First-principles data

[HSE06@PBE] Hf2PtS5Se, free-standing 2D crystal: calculated E_gap = 1.9 eV